[r²SCAN+U shifted to the HSE06 gap] zinc manganese niobium oxide (ZnMn3Nb2O9) (P3c1): direct-transition absorption onset at α = 1 × 10⁴ cm⁻¹ = 3.45 eV, calculated absorption onset relative to the band gap = 0.21 eV, direct-transition absorption onset at α = 10 × 10⁴ cm⁻¹ = 4.08 eV, direct optical absorption coefficient α at λ = 589 nm = 0.00 per μm, maximum theoretical PV efficiency for a 0.5-micrometer-thick absorber (direct absorption only) = 1.5 %
[r²SCAN shifted to the HSE06 gap] F5KNaNbO (Pna21): direct-transition absorption onset at α = 1 × 10⁴ cm⁻¹ = 6.54 eV, calculated absorption onset relative to the band gap = 0.01 eV, direct-transition absorption onset at α = 10 × 10⁴ cm⁻¹ = 7.59 eV, direct optical absorption coefficient α at λ = 589 nm = 0.00 per μm, maximum theoretical PV efficiency for a 0.5-micrometer-thick absorber (direct absorption only) = 0.0 %
[r²SCAN+rVV10 shifted to the HSE06 gap] C22H28K2O14 (P-1): direct-transition absorption onset at α = 1 × 10⁴ cm⁻¹ = 3.95 eV, calculated absorption onset relative to the band gap = 0.00 eV, direct-transition absorption onset at α = 10 × 10⁴ cm⁻¹ = 4.20 eV, direct optical absorption coefficient α at λ = 589 nm = 0.00 per μm, maximum theoretical PV efficiency for a 0.5-micrometer-thick absorber (direct absorption only) = 0.0 %
[r²SCAN shifted to the HSE06 gap] LiAuF4 (lithium tetrafluoroaurate) (C2/c): direct-transition absorption onset at α = 1 × 10⁴ cm⁻¹ = 4.72 eV, calculated absorption onset relative to the band gap = 0.37 eV, direct-transition absorption onset at α = 10 × 10⁴ cm⁻¹ = 6.45 eV, direct optical absorption coefficient α at λ = 589 nm = 0.00 per μm, maximum theoretical PV efficiency for a 0.5-micrometer-thick absorber (direct absorption only) = 0.0 %
[r²SCAN+rVV10 shifted to the HSE06 gap] C8H3Cl3N2O2 (P-1): direct-transition absorption onset at α = 1 × 10⁴ cm⁻¹ = 3.92 eV, calculated absorption onset relative to the band gap = 0.04 eV, direct-transition absorption onset at α = 10 × 10⁴ cm⁻¹ = 3.95 eV, direct optical absorption coefficient α at λ = 589 nm = 0.00 per μm, maximum theoretical PV efficiency for a 0.5-micrometer-thick absorber (direct absorption only) = 0.1 %
[r²SCAN shifted to the HSE06 gap] KInF4 (Pnma): direct-transition absorption onset at α = 1 × 10⁴ cm⁻¹ = 6.99 eV, calculated absorption onset relative to the band gap = 0.24 eV, direct-transition absorption onset at α = 10 × 10⁴ cm⁻¹ = 7.78 eV, direct optical absorption coefficient α at λ = 589 nm = 0.00 per μm, maximum theoretical PV efficiency for a 0.5-micrometer-thick absorber (direct absorption only) = 0.0 %
[r²SCAN+rVV10 shifted to the HSE06 gap] rubidium thallium tantalum selenide (RbTl2TaSe4) (I-42m): direct-transition absorption onset at α = 1 × 10⁴ cm⁻¹ = 3.11 eV, calculated absorption onset relative to the band gap = 0.21 eV, direct-transition absorption onset at α = 10 × 10⁴ cm⁻¹ = 3.31 eV, direct optical absorption coefficient α at λ = 589 nm = 0.00 per μm, maximum theoretical PV efficiency for a 0.5-micrometer-thick absorber (direct absorption only) = 3.4 %
[r²SCAN shifted to the HSE06 gap] Ca2GeS4 (P21): direct-transition absorption onset at α = 1 × 10⁴ cm⁻¹ = 3.81 eV, calculated absorption onset relative to the band gap = 0.29 eV, direct-transition absorption onset at α = 10 × 10⁴ cm⁻¹ = 4.13 eV, direct optical absorption coefficient α at λ = 589 nm = 0.00 per μm, maximum theoretical PV efficiency for a 0.5-micrometer-thick absorber (direct absorption only) = 0.4 %
[r²SCAN+rVV10 shifted to the HSE06 gap] PtSO4 (platinum(II) sulfate) (I222): direct-transition absorption onset at α = 1 × 10⁴ cm⁻¹ = 3.83 eV, calculated absorption onset relative to the band gap = 0.24 eV, direct-transition absorption onset at α = 10 × 10⁴ cm⁻¹ = 4.28 eV, direct optical absorption coefficient α at λ = 589 nm = 0.00 per μm, maximum theoretical PV efficiency for a 0.5-micrometer-thick absorber (direct absorption only) = 0.2 %
[r²SCAN shifted to the HSE06 gap] KGaH4 (potassium gallium hydride) (P42/nmc): direct-transition absorption onset at α = 1 × 10⁴ cm⁻¹ = 6.07 eV, calculated absorption onset relative to the band gap = 0.42 eV, direct-transition absorption onset at α = 10 × 10⁴ cm⁻¹ = 6.29 eV, direct optical absorption coefficient α at λ = 589 nm = 0.00 per μm, maximum theoretical PV efficiency for a 0.5-micrometer-thick absorber (direct absorption only) = 0.0 %
[r²SCAN+U+rVV10 shifted to the HSE06 gap] Bi2MnBr8 (C2/m): direct-transition absorption onset at α = 1 × 10⁴ cm⁻¹ = 3.54 eV, calculated absorption onset relative to the band gap = 0.54 eV, direct-transition absorption onset at α = 10 × 10⁴ cm⁻¹ = 4.00 eV, direct optical absorption coefficient α at λ = 589 nm = 0.00 per μm, maximum theoretical PV efficiency for a 0.5-micrometer-thick absorber (direct absorption only) = 1.2 %
[r²SCAN shifted to the HSE06 gap] BaNaO9P3 (P212121): direct-transition absorption onset at α = 1 × 10⁴ cm⁻¹ = 8.22 eV, calculated absorption onset relative to the band gap = 0.77 eV, direct-transition absorption onset at α = 10 × 10⁴ cm⁻¹ = 9.08 eV, direct optical absorption coefficient α at λ = 589 nm = 0.00 per μm, maximum theoretical PV efficiency for a 0.5-micrometer-thick absorber (direct absorption only) = 0.0 %
[r²SCAN+rVV10 shifted to the HSE06 gap] Cl6GeInTl (P312): direct-transition absorption onset at α = 1 × 10⁴ cm⁻¹ = 3.95 eV, calculated absorption onset relative to the band gap = 0.38 eV, direct-transition absorption onset at α = 10 × 10⁴ cm⁻¹ = 4.68 eV, direct optical absorption coefficient α at λ = 589 nm = 0.00 per μm, maximum theoretical PV efficiency for a 0.5-micrometer-thick absorber (direct absorption only) = 0.0 %
[r²SCAN shifted to the HSE06 gap] strontium palladium fluoride (SrPdF4) (Fddd): direct-transition absorption onset at α = 1 × 10⁴ cm⁻¹ = 3.47 eV, calculated absorption onset relative to the band gap = 0.14 eV, direct-transition absorption onset at α = 10 × 10⁴ cm⁻¹ = 3.52 eV, direct optical absorption coefficient α at λ = 589 nm = 0.00 per μm, maximum theoretical PV efficiency for a 0.5-micrometer-thick absorber (direct absorption only) = 1.2 %
[r²SCAN+rVV10 shifted to the HSE06 gap] Br2CaI2Rb2 (I4/mmm): direct-transition absorption onset at α = 1 × 10⁴ cm⁻¹ = 5.06 eV, calculated absorption onset relative to the band gap = 0.07 eV, direct-transition absorption onset at α = 10 × 10⁴ cm⁻¹ = 5.53 eV, direct optical absorption coefficient α at λ = 589 nm = 0.00 per μm, maximum theoretical PV efficiency for a 0.5-micrometer-thick absorber (direct absorption only) = 0.0 %
[r²SCAN+rVV10 shifted to the HSE06 gap] C26H32N6NiO8 (P-1): direct-transition absorption onset at α = 1 × 10⁴ cm⁻¹ = 3.69 eV, calculated absorption onset relative to the band gap = 0.19 eV, direct-transition absorption onset at α = 10 × 10⁴ cm⁻¹ = 4.83 eV, direct optical absorption coefficient α at λ = 589 nm = 0.00 per μm, maximum theoretical PV efficiency for a 0.5-micrometer-thick absorber (direct absorption only) = 0.5 %